Simulation summary

gas-phase reaction SiH3OCH(CH2N(CH3)2)(CH3) → Hdmap + SiH2, Hdmap: 1-dimethylamino-2-propanol by ωB97M(2)//PBE0-D3(BJ) (remark: not checked against measurements) => ΔH_rxn at 298 K 314.2 kJ mol⁻¹